Simulation summary

[PBE] niobium arsenide (P-6m2), Ta substitutional on Nb, site fraction 1/18: substitution energy = 0.30 eV
[PET-OMat-S (machine-learned potential)] Zr4CAs4 (I4/mmm), (100)-oriented surface, slab thickness = 9.3 Å: E_surf = 0.57 J/m^2